crystal & case & method & remark & result \\
\hline
O$_{3}$ adsorbed on the Cu (111) facet & - & r2SCAN+rVV10//rev-vdW-DF2 & the same calculation in rev-vdW-DF2 missed its lab check; some starts fell apart, so it may be short-lived & adsorption energy E$_{ads}$ (negative = bound) -3.00 eV; ΔE$_{form}$ (ref. H$_{2}$O(g) and H$_{2}$(g)) 6.26 eV \\
Si$_{2}$H$_{6}$ adsorbed on the Rh(111) surface precovered with 9.9 × 10^14 Si atoms/cm² & cell cross-section 1.01 nm^2 & r2SCAN+rVV10//rev-vdW-DF2 & the same calculation in rev-vdW-DF2 missed its lab check on clean surfaces; the slab's lower magnetic state isn't used & adsorption energy E$_{ads}$ (negative = bound) -0.39 eV \\
AlCl3 adsorbed on a free monolayer of MoS2, with one top S in 16 missing & coverage 0.72 per nm², intact & ωB97M-V//r2SCAN+rVV10 & not checked against measurements; counts from the monomer, though the vapour can be largely dimers & adsorption energy (negative if bound) -0.92 eV \\
cyclo[CH(SiCl3)CHCHCHCH] adsorbed on Si-terminated ZrSi2(021) (axes c < a < b) & - & RPBE//rev-vdW-DF2 & the same calculation in rev-vdW-DF2 missed its lab check & adsorption energy E$_{ads}$ (negative = bound) 0.01 eV; ΔE$_{form}$ (ref. HCl(g), SiH$_{4}$(g), CH$_{4}$(g), H$_{2}$(g)) 4.52 eV \\
C2H2 adsorbed on Ru(0001) & - & rev-vdW-DF2 & this method missed its lab check & adsorption energy E$_{ads}$ (negative = bound) -3.22 eV; ΔE$_{form}$ (ref. CH$_{4}$(g) and H$_{2}$(g)) 1.29 eV \\
RuCp2 adsorbed on 4H-SiC(0001), with one OH on each top Si atom & molecularly adsorbed at 1.02 per nm² & RPBE-D3//r2SCAN+rVV10 & not checked against measurements; an idealized termination & adsorption energy (negative if bound) -0.51 eV \\
CH3I adsorbed on Si-terminated hexagonal MoSi2(10-11) & - & RPBE//rev-vdW-DF2 & the same calculation in rev-vdW-DF2 missed its lab check & adsorption energy E$_{ads}$ (negative = bound) 0.07 eV; formation energy E$_{f}$ with respect to gaseous CH$_{4}$, HI and H$_{2}$ 0.81 eV \\
adsorbed SiClI$_{3}$ on Si-terminated CoSi$_{2}$(111) & - & rev-vdW-DF2 & this method missed its lab check & adsorption energy E$_{ads}$ (negative = bound) -0.69 eV; ΔE$_{form}$ (ref. HCl(g), SiH$_{4}$(g), HI(g), H$_{2}$(g)) -3.45 eV \\
SiHCl$_{3}$(ads) on bare α-phase Al$_{2}$O$_{3}$(0001) & molecularly adsorbed at 0.73 per nm² & RPBE-D3//r2SCAN+rVV10 & not checked against measurements; at best metastable, as a reacted form is lower in r2SCAN+rVV10; a bond of the surface opens & adsorption energy (negative if bound) -1.25 eV \\
CH$_{4}$ adsorbed on α-cristobalite SiO$_{2}$(101) with 4.9 Si-CH$_{3}$ per nm² & molecularly adsorbed at 0.61 per nm² & r2SCAN+rVV10 & not checked against measurements & adsorption energy (negative if bound) -0.13 eV \\
H$_{2}$O adsorption complex on O-terminated TiN(111), with the O overlayer continuing the N sublattice at 1 ML and one third of its atoms bonded to H & molecularly adsorbed at 1.08 per nm² & vdW-DF2 & not checked against measurements; an idealized termination & adsorption energy (negative if bound) -0.52 eV \\
atomic Br adsorbed on hydroxylated monoclinic HfO2(-111), with 2.3 terminal OH and 2.3 bridging OH per nm² & coverage of 0.76 nm⁻² & HSE06-D3//r2SCAN+rVV10 & not checked against measurements & adsorption energy (negative if bound) -0.98 eV; adsorption energy referenced to half a gas-phase Br$_{2}$ molecule 0.17 eV \\
SiF$_{4}$ adsorbate on Si(111) with a complete Si–CH$_{3}$ termination layer & molecularly adsorbed at 0.87 per nm² & ωB97M-V//r2SCAN+rVV10 & not checked against measurements & adsorption energy (negative if bound) -0.21 eV \\
MoF$_{6}$ adsorbed on the Mo(110) surface precovered with 7.1 × 10^14 F atoms/cm² & cell cross-section 1.12 nm^2 & RPBE//rev-vdW-DF2 & the same calculation in rev-vdW-DF2 missed its lab check on clean surfaces; the layer rearranges into a higher form than its reference, and a lower one may exist; an adsorbed state may be short-lived & adsorption energy E$_{ads}$ (negative = bound) -0.58 eV; change in adsorbate binding energy from the clean surface (positive = weakened, negative = strengthened) 0.88 eV \\
ZrCp(NMe2)3 adsorbed on bare Ge(100), with buckled dimers (p(2×2)) & molecularly adsorbed at 0.78 per nm² & rev-vdW-DF2//r2SCAN+rVV10 & the same calculation in r2SCAN+rVV10 missed its lab check & adsorption energy (negative if bound) -1.54 eV \\
TiCl$_{4}$ adsorbed on W(110)-(2×1)-O with 0.5 ML O in threefold hollows & molecularly adsorbed at 0.88 per nm² & r2SCAN+rVV10 & not checked against measurements; partly dissociated, with a bond stretched by over 18%; at best metastable, as a reacted form is lower in r2SCAN+rVV10 & adsorption energy (negative if bound) -1.64 eV \\